Calculated properties

When NiPd<sub>2</sub>Fe in No. 123 is calculated with HSE06, the net magnetization is 1.3 μ_B/atom.
We ran Stillinger-Weber (force field) on Cd<sub>2</sub>HgZnTe<sub>4</sub> in No. 8 and found that its Hill-averaged shear modulus G<sub>H</sub> is 18.64 GPa, its Hill Young's modulus E<sub>H</sub> is 49.15 GPa, its Poisson's ratio (Voigt–Reuss–Hill average) is 0.318, its longitudinal sound velocity v<sub>l</sub> (polycrystalline) is 3.304 km s⁻¹, its aggregate shear-wave velocity V<sub>S</sub> is 1.705 km s⁻¹ and its Debye temperature from elastic constants is 178.3 K.
When OsS<sub>2</sub>I<sub>12</sub> in No. 12 is calculated with vdW-DF-C09, the largest atomic spin magnetic moment is 1.035 μB.
When Mn3Zn11 in Immm is calculated with r2SCAN, the net magnetization is 0.8 μ_B/atom.
We ran PBEsol on TiZr2C2 in Immm and found that its DOS within ~0.2 eV of E<sub>F</sub> is 0.510 states/eV per atom, its Hill-averaged shear modulus G<sub>H</sub> is 107.7 GPa, its Hill Young's modulus E<sub>H</sub> is 267.6 GPa, its Poisson's ratio (Voigt–Reuss–Hill average) is 0.242, its longitudinal sound velocity v<sub>l</sub> (polycrystalline) is 7.256 km s⁻¹ and its aggregate shear-wave velocity V<sub>S</sub> is 4.231 km s⁻¹.
We ran r2SCAN on CsAuO in I4/mmm and found that its elastic stiffness coefficient c<sub>33</sub> is 50.17 GPa, its elastic stiffness coefficient c<sub>44</sub> is 5.90 GPa, its Poisson's ratio (Voigt–Reuss–Hill average) is 0.330, its longitudinal sound velocity v<sub>l</sub> (polycrystalline) is 2.395 km s⁻¹, its aggregate shear-wave velocity V<sub>S</sub> is 1.208 km s⁻¹ and its Debye temperature from elastic constants is 134.3 K.
We ran r2SCAN on Nb<sub>4</sub>VRu<sub>5</sub> in No. 123 and found that its calculated electronic band gap is 0.0 eV.
We ran r2SCAN on TiNiAl<sub>6</sub> in No. 5 (under uniaxial strain of -0.8% in the [100] direction) and found that its cell parameter a is 8.757 Å, its cell length b is 11.64 Å, its length of lattice vector c is 7.656 Å, its ρ<sub>calc</sub> is 3.792 g/cm3, its avg. NN distance r<sub>NN</sub> is 2.673 Å and its shortest Al–X distance (X in the first shell) is 2.633 Å.
We ran r2SCAN on NbPd<sub>5</sub>Si in No. 123 and found that its elastic stiffness coefficient c<sub>33</sub> is 280.7 GPa, its elastic stiffness coefficient c<sub>44</sub> is 62.04 GPa, its Poisson's ratio (Voigt–Reuss–Hill average) is 0.362, its longitudinal sound velocity v<sub>l</sub> (polycrystalline) is 5.219 km s⁻¹, its aggregate shear-wave velocity V<sub>S</sub> is 2.427 km s⁻¹ and its Debye temperature from elastic constants is 327.9 K.
When W<sub>2</sub>RuPt in No. 47 is calculated with r2SCAN, the incompressibility is 316 GPa.
Measurements on unstrained AgGaS2 (I-42d) find a density of 4.58 g/cm³. Measurements on unstrained AgGaS2 (chalcopyrite, I-42d) find a = 5.754, c = 10.3 Å. When chalcopyrite AgGaS2 in I-42d (+1.2% biaxial strain in the (100) plane) is calculated with r2SCAN, the length of lattice vector c is 10.53 Å, the ρ<sub>calc</sub> is 4.634 g/cm3, the avg. NN distance r<sub>NN</sub> is 2.357 Å, the shortest S–X distance (X in the first shell) is 2.291 Å, the distance from S to its farthest first-shell neighbor is 2.562 Å and the out-of-plane strain ε<sub>⊥</sub> for the (100) orientation is -1.606 %.
When La<sub>4</sub>Al<sub>2</sub>O in No. 139 (under +1.2% shear between [110] and [001]) is calculated with r2SCAN, the avg. NN distance r<sub>NN</sub> is 2.808 Å, the shortest Al–X distance (X in the first shell) is 3.193 Å and the distance from Al to its farthest first-shell neighbor is 3.549 Å.